- FeNbSe4 (P-6m2), +1.5% uniaxial strain along [11-20], other dimensions held: DFT-LDA total magnetic moment per atom 0.24 Bohr magnetons per atom
- FeMn (No. 221): GGA-PBEsol total magnetic moment per atom 1.52 Bohr magnetons per atom
- ordered CrP0.5As0.5 (No. 187), at a pressure of 1.5 GPa: optB88-vdW total magnetic moment per atom 1.10 Bohr magnetons per atom
- Fe8ScTa3 (No. 156), ferromagnetic configuration: WC total magnetic moment per atom 0.97 Bohr magnetons per atom
- CrSSe (No. 156): DFT-LDA total magnetic moment per atom 0.70 Bohr magnetons per atom
- Cd2Cr7Sn6 (No. 10): GGA-PBE total magnetic moment per atom 0.18 Bohr magnetons per atom
- S2Se2VW (No. 187), -2% [1-100] uniaxial strain: DFT-LDA total magnetic moment per atom 0.00 Bohr magnetons per atom
- O6RuSr2Ti (No. 123), +2.4% isotropic strain within the (001) plane: GGA-PBEsol (remark: doubtful) total magnetic moment per atom 0.03 Bohr magnetons per atom
- FeNiPt2Si2 (No. 166): DFT-LDA total magnetic moment per atom 0.51 Bohr magnetons per atom
- Nb2TiVO8 (Cm), -1.5% uniaxial strain along [010]: GGA-PBEsol total magnetic moment per atom 0.18 Bohr magnetons per atom
- AsKMn (No. 129): GGA-PBEsol total magnetic moment per atom 0.00 Bohr magnetons per atom
- CDyRh3 (No. 221): GGA-PBEsol total magnetic moment per atom 0.99 Bohr magnetons per atom
- InTe4V (No. 10), +1.5% isotropic strain within the (001) plane: DFT-LDA total magnetic moment per atom 0.00 Bohr magnetons per atom
- AlCuO12Sb4 (No. 10): PBE+U total magnetic moment per atom 0.01 Bohr magnetons per atom
- Ba2FeSnO6 (Fm-3m): GGA-PBE total magnetic moment per atom 0.40 Bohr magnetons per atom
- C5Cr4Hf (No. 166): GGA-PBEsol total magnetic moment per atom 0.44 Bohr magnetons per atom
- β-Fe2O5P: LAK total magnetic moment per atom 0.00 Bohr magnetons per atom
- K3NaCrCl6 (R-3m), at 2 GPa: GGA-PBEsol total magnetic moment per atom 0.36 Bohr magnetons per atom
- Mg4N4V (No. 215), -1.2% isotropic strain within the (001) plane: GGA-PBE total magnetic moment per atom 0.11 Bohr magnetons per atom
- CoF4K (No. 38): PBE+U total magnetic moment per atom 0.22 Bohr magnetons per atom
- F7MnTiTl (No. 63): PBE+U total magnetic moment per atom 0.50 Bohr magnetons per atom
- Ti3Mn3InSb (Amm2): AM05 (remark: doubtful) total magnetic moment per atom 0.56 Bohr magnetons per atom
- CNTiW (No. 156), [0001] axis strained by -3%, remaining dimensions unchanged: GGA-PBE total magnetic moment per atom 0.16 Bohr magnetons per atom
- Co3Fe2Pt2 (No. 139): GGA-PBE total magnetic moment per atom 1.62 Bohr magnetons per atom